rev-vdW-DF2 run on Ru(chd)(CO)3 adsorbed on Al/Ru-terminated RuAl(110), chd: 1,3-cyclohexadiene finished: nearest surface Al distance from adsorbate Ru = 2.67 angstrom, shortest Ru_ads–Ru_surf distance = 2.82 angstrom, nearest surface Ru distance from adsorbate C = 2.00 angstrom, nearest surface Al distance from adsorbate C = 2.28 angstrom, nearest surface Ru distance from adsorbate O = 2.19 angstrom, length of the longest Ru-C bond within the adsorbed species = 2.38 angstrom
rev-vdW-DF2 run on Ru(acac)2(CO)2 adsorbed on Ru(0001) precovered with 13.2 Al per nm², 1.59 nm² cell, acac: acetylacetonate (remark: the surface itself rearranges; the search may have missed a lower arrangement of the layer) finished: nearest surface Al distance from adsorbate Ru = 3.12 angstrom